Computed values

| crystal | space group | system | functional | result |
|---|---|---|---|---|
| MnAgCuAl intermetallic | F4̄3m, #216 | (001) plane strained biaxially by -2% | DFT (r2SCAN) | magnetic moment 1.0 μB per atom |
| Pb₂HgTe₂Cl₂ | C2/m, #12 | - | DFT (r2SCAN) | heat of formation -0.7 eV per atom |